RhF$_{3}$(01-12) grown on ZnO(10-10) by r²SCAN+rVV10 with HSE06 band edges → valence band offset (RhF$_{3}$ relative to ZnO) -0.41 eV, conduction band offset (RhF$_{3}$ relative to ZnO) 0.27 eV